When neutral interstitial Ga in beta-gallium(II) sulfide (32-atom cell, Ga-rich) is calculated with PBEsol+D3(BJ) (remark: doubtful: it includes the strain energy of another functional's geometry), the formation energy E_f is 1.44 eV.
When Re replacing Mo (site 3 of 3) in WMo₃S₈ (Pmm2, #25) (1 in 6) is calculated with MACE-MPA-0+D3(BJ) (machine-learned potential), the substitution energy is 1.25 eV.
We ran r2SCAN+rVV10 on the (100) surface of anti-Ruddlesden–Popper Ca4As2O (I4/mmm) (9.0 Å film) and found that its ionization potential is 3.12 eV.
We ran PBEsol on the (101) ScMo₂Ga₄ surface (I4/mmm, #139) (4.1 Å film) and found that its vacuum work function is 4.55 eV.
We ran MS2 on a neutral S monovacancy in HgZnSSe (R3m, #160) (28-atom cell, from the pure elements) (remark: doubtful: it includes the strain energy of another functional's geometry) and found that its formation energy E_f is 1.82 eV.
We ran r2SCAN+rVV10 on Al3As2Sb (P3m1) and found that its computed bandgap energy is 1.01 eV.
We ran PBEsol on the (111) surface of EuF2 (Fm-3m) (6.6 Å film) and found that its mean nearest-neighbour (NN) spacing is 2.436 Å, its film thickness (nucleus to nucleus) is 4.809 Å and its closest atom–atom distance is 2.420 Å.
We ran PBEsol on the (100) surface of Sr2RuNbO6 (I4/m) (11.1 Å film) and found that its surface energy γ is 1.40 J/m².